DFT results

Cr6AlP [#200], Fe dopant on a Cr site (Fe_{Cr}), site fraction 1/24 | HSE06 | energy of substitution 0.9 eV
Pd5Au4Ag2 [#2], Cu dopant on an Ag site (Cu_{Ag}), site fraction 1/6 | r2SCAN | energy of substitution 0.1 eV